[HSE] AgGaLaNi (space group R3m) (remark: without LO-TO splitting): highest-frequency Γ mode without LO–TO splitting = 184 1/cm
[optB88-vdW] Cl₅Cs₂GeI (space group I4mm): me* = 0.50 m0
[GGA-PBEsol] CuHfSi₂ (space group P4/nmm), (001) biaxial strain, ε = +2.4%: lowest zone-center optical phonon frequency (negative if imaginary) = 103.6 1/cm
[HSE] BeS₄Zn₃ (space group I-42m): calculated electronic band gap = 4.00 eV
[GGA-PBEsol] Ag₅CdSr (space group I-4m2): lowest zone-center optical phonon frequency (negative if imaginary) = 64.49 1/cm, ρph(300 K) in the ab plane = 9.615 uOhm cm, phonon contribution to the c-axis resistivity at room temperature = 13.08 uOhm cm, λ = 0.282, electron MFP at room temperature = 15.64 nm
[Stillinger-Weber (force field)] Zn2CdHgS3Se (space group Amm2), +0.75% biaxial strain in the (100) plane: E_strain = 0.977 meV atom⁻¹, average in-plane stress (σxx + σyy)/2 (tensile > 0) = 0.901 GPa
[HSE06+D3(BJ)] Mg₂STe (space group Cm): mean atomic volume = 25.5 Å3/atom
[GGA-PBEsol] AuNiPt₄ (space group P4/mmm): formation energy per atom = 0.00 eV per atom
[HSE] SrRhSi3 (space group I4mm): N(E) within ~0.2 eV of EF = 0.309 states/eV per atom
[evGW0@r²SCAN] Ba2CdB2O6 (space group C2/m), +3% uniaxial strain along [010], other dimensions held: calculated electronic band gap = 5.51 eV
[GGA-PBEsol] GeSSe (space group I2₁2₁2₁): directionally averaged long-wavelength refractive index = 2.660
[PET-OMAD-S (machine-learned potential)] chalcopyrite LiGaTe2 (space group I-42d): VRH shear modulus G = 11.51 GPa, E_VRH = 30.35 GPa, C11 = 36.96 GPa, C12 = 19.08 GPa, C13 = 25.20 GPa, C33 = 40.11 GPa
[N12] AlBTa₂ (space group P6₃/mmc): N(E) within ~0.2 eV of EF = 0.243 states/eV per atom
[HSE03] Ge₃Y (space group Cmcm), uniaxial [010] strain of +2%: calculated electronic band gap = 0.00 eV
[r²SCAN+D3(BJ)] Br₃ClGe₂Sc₄ (space group Cm): mean atomic volume = 24.1 Å3/atom
[GGA-PBEsol] wolframite-type scandium orthotantalate, +1.5% biaxial (010) strain at constant perpendicular cell length (remark: without LO-TO splitting): highest-frequency Γ mode without LO–TO splitting = 790 1/cm
[HSE] CaMg2Ga4 (space group I4/mmm): lowest zone-center optical phonon frequency (negative if imaginary) = 35.45 1/cm
[HSE06+D3(BJ)] PtS₄Se₂Sn₂ (space group C2/m): formation energy per atom = -0.57 eV per atom
[HSE] RbMgAuSe2 (space group Cmme): calculated electronic band gap = 3.00 eV
[GGA-PBEsol] CdZn5Se3Te3 (space group P3m1): length of lattice vector a = 4.170 Å, c lattice constant = 20.73 Å, density ρ = 5.632 g/cm3, avg. NN distance rNN = 2.519 Å
[rVV10] Nb₂ReS₂Se₄ (space group P3m1): N(E) within ~0.2 eV of EF = 0.772 states/eV per atom, spin polarization P close to the Fermi level = 26.24 %, VRH shear modulus G = 19.10 GPa, E_VRH = 49.97 GPa, C11 = 91.74 GPa, C12 = 45.85 GPa
[HSE] CoGe₂Ni₂Pt (space group P4mm): mean atomic volume = 12.7 Å3/atom
[CAM-B3LYP] CLiNO (space group R-3): calculated smallest direct gap = 9.502 eV
[r²SCAN+D3(BJ)] GeCu2O4 (space group C2/c), +2.4% uniaxial strain along [100]: magnetic moment = 0.00 μB per atom
[rVV10] S₅Se₅Sn₂Zr₃ (space group P3m1): C33 = 39.37 GPa, C44 = 8.91 GPa, Poisson's ratio νH in the Hill approximation = 0.259
[r²SCAN+SOC] In₄TiZn₂Zr₅ (space group I4/mmm): N(E) within ~0.4 eV of EF = 0.715 states/eV per atom, excess enthalpy over a mechanical mixture of P4/mmm Zr₃ZnIn₂ and P4/mmm Ti₃ZnIn₂ = 7.556 meV atom⁻¹
[RPA@PBEsol] CuSi₂ (space group Fm-3m) (remark: doubtful: it includes the strain energy of another functional's geometry): formation energy per atom = 0.29 eV per atom
[GGA-PBEsol] AlCaNO (space group Pmc2₁) (remark: without LO-TO splitting): highest-frequency Γ mode without LO–TO splitting = 713 1/cm
[DFT-LDA] Bi2Te3-type indium sesquitelluride, uniaxial [0001] strain of +1.2%: N(E) within ~0.2 eV of EF = 0.368 states/eV per atom
[HSE] CN₃V₄ (space group Pmm2) (remark: doubtful: it includes the strain energy of another functional's geometry): formation energy per atom = -1.02 eV per atom
[r²SCAN] Ag₂IrLa₄Ru (space group Pm): N(E) within ~0.4 eV of EF = 0.636 states/eV per atom, highest Γ-point phonon frequency of the simulation cell = 145.9 1/cm, excess enthalpy over a mechanical mixture of P21/m La₂IrAg and P21/m La₂RuAg = -1.654 meV atom⁻¹
[WC] Ni₂W (space group Immm): N(E) within ~0.2 eV of EF = 0.605 states/eV per atom, avg. Fermi velocity vF = 4.140 10⁵ m/s